{"formula": "monoclinic Ag2In5Sn", "sg": "Cm", "case": "(010) face, 4.8 Å slab", "xc": "PBEsol", "calculated band gap Eg [eV]": 0.00}
{"formula": "rhombohedral Zr2AlC", "sg": "R-3m", "case": "(11-20) face, 8.2 Å slab", "xc": "r2SCAN", "mean nearest-neighbour (NN) spacing [Å]": 2.383, "film thickness measured between the outermost atomic centers [Å]": 6.492, "smallest interatomic separation [Å]": 2.171}